First-principles data

| Crystal | Space group | Theory | Result |
|---|---|---|---|
| monoclinic MgAuSe2O6 | C2/m | r2SCAN | volume 14.9 Å³ per atom |
| orthorhombic ordered Ba0.5Sr0.5Au | Amm2 | r2SCAN | plasma frequency 3.84 eV; rms Fermi velocity 5.21 ×10⁵ m/s; resistivity times mean free path 18.8 ×10⁻¹⁶ Ω m²; lowest plasma frequency 3.16 eV; highest plasma frequency 4.45 eV; resistivity times mean free path along best axis 14.8 ×10⁻¹⁶ Ω m² |
| orthorhombic ordered Ta1.5Nb1.5Sb | Pmm2 | r2SCAN | states at the Fermi level per eV per atom of its element (Ta 5d) 0.38; states at the Fermi level per eV per atom of its element (Nb 4d) 0.39; states at the Fermi level per eV per atom of its element (Sb 5s) 0.004; states at the Fermi level per eV per atom of its element (Sb 5p) 0.022 |
| La2Y3Ni2 | C2/m | r2SCAN | bulk modulus 41 GPa |
| orthorhombic Ag14CuPd | Amm2 | r2SCAN | field gradient Vzz (Pd) 0.58 ×10²¹ V/m²; field gradient's asymmetry (Pd) 0.39; quadrupole coupling size (Pd) 9.20 MHz; highest NQR line (Pd) 2.68 MHz; field gradient Vzz (Cu) -1.39 ×10²¹ V/m²; field gradient's asymmetry (Cu) 0.28 |
| orthorhombic AuPd3 | Pmmn | r2SCAN | mean Bader charge (Pd) 0.06 e; mean Bader charge (Au) -0.17 e |
| orthorhombic AlFe6Ta5 | Immm | r2SCAN | computed band gap with spin-orbit coupling 0.00 eV |
| La2Pd4InSn | P-3m1 | r2SCAN | shear modulus 32.4 GPa; Young's modulus 86.7 GPa; Poisson ratio 0.34; density 8.80 g/cm³; hydrostatic bulk modulus 88.2 GPa; universal anisotropy index 0.08 |
| monoclinic Cu2Ni3Sc4 | C2/m | r2SCAN | formation energy -0.30 eV per atom |
| monoclinic LiGaCl4 (lithium tetrachlorogallate) | P21/c | r²SCAN shifted to the HSE06 gap | refractive index at long wavelengths 1.68; electronic permittivity 2.82; refractive index at 589 nm 1.70; birefringence at long wavelengths 0.035; birefringence at 589 nm 0.038; Abbe number 45 |
| monoclinic Cr3SbP4O16 | Pm | r²SCAN+U | mean Bader charge (Cr) 1.98 e; mean Bader charge (Sb) 2.15 e; mean Bader charge (P) 3.86 e; mean Bader charge (O) -1.47 e |
| tetragonal HgCu2SiS4 | I-42m | r2SCAN | electron effective mass 0.21 electron masses |